r2SCAN+rVV10 run on fluorinated α-Al2O3(0001), with 10.2 F per nm², ligand transfer F* + Si(CH3)4 → CH3* + SiF(CH3)3, which hands CH3 to a top Al atom (originally bonded to 2 O and 2 F), 1.37 nm² cell (remark: the starting site has a lower form) finished: carbon-aluminum distance in the transition-state geometry, for the bond that forms = 2.00 Å, silicon-fluorine distance in the transition-state geometry, for the bond that forms = 2.18 Å, interatomic Si-C distance in the activated complex (bond cleaved by the reaction) = 2.49 Å, interatomic F-Al distance in the activated complex (bond cleaved by the reaction) = 1.73 Å, lower bound on the imaginary frequency of the transition state = 191 cm^-1